DFT results

1. gaseous CrO3, name: chromium trioxide: ωB97M-V//ωB97X-D3(BJ) Cr 3d character of the excess-electron orbital in the relaxed anion 66 %, O 2p character of the excess-electron orbital in the relaxed anion 20 %, Cr 4s character of the excess-electron orbital in the relaxed anion 11 %, r$_{rms}$ of the extra electron's orbital in the relaxed anion 1.2 Å